{"formula": "O interstitial in amorphous InGaZnO4", "case": "at a site where it rests at charge 0 as a peroxide ion, with O bonded to Ga at 2.05 Å, and O bonded to In at 2.15 Å, In at 2.21 Å, In at 2.65 Å", "xc": "DD-PBE0", "remark": "a learned potential made the glass; not checked against measurements, and a related check on crystals missed; one site in one model", "transition level (-2/0) below E_c [eV]": 1.16, "transition level (-2/0) above E_v [eV]": 2.27}
{"formula": "H_i in a-In-Ga-Zn-O (In:Ga:Zn = 1:2:1)", "case": "number of atoms: 171, sample index: 4", "xc": "HSE06 (relaxed in HSE06)", "remark": "a learned potential made the glass; not checked against measurements; the RPA puts such levels lower in energy", "thermodynamic transition level (+1/-1) below E_C (most favorable site per charge state, only hydride configurations at q = -1) [eV]": -0.89, "depth of the thermodynamic transition level ε(+1/-1) below the CBM, using the most stable site for each charge [eV]": -0.67}
{"formula": "nitrogen substituting for oxygen in amorphous gallium zinc oxide with Ga:Zn = 2:1", "case": "O site, first coordination shell in the undefected structure: 3 Ga at 1.84, 1.86, 1.87 Å", "xc": "HSE06", "remark": "a learned potential made the glass; not checked against measurements, and a related check on crystals missed; the RPA puts such levels lower in energy; one site in one model", "transition level (-1/+1) below E_c [eV]": 1.59}